Simulation summary

HSEsol+SOC predicts that AlRu (P4mm, #99) has a N(E) within ~0.2 eV of EF of 0.431 states/eV per atom.
HSE gives RuCo3Y2P4 (C222, #21) an average volume per atom of 14.1 Å^3/atom.
HSE predicts that Al3Ga2PAs4 (Imm2) (at 1 GPa) has a longest P–X distance (X = first-shell neighbor) of 2.391 angstrom and a change in cell volume of -1.253 %.
GW (G0W0 from r2SCAN) predicts that Li4Sr3BaSb4 (C2/m, #12) has a calculated smallest direct gap of 1.850 eV.